- CdS (R3m), (11-20) surface, 4.1 Å film: DFT (r2SCAN) calculated bandgap energy 2.6 eV; vs lab value: bulk CdS (wurtzite, P63mc): band gap = 2.42 eV (at Γ)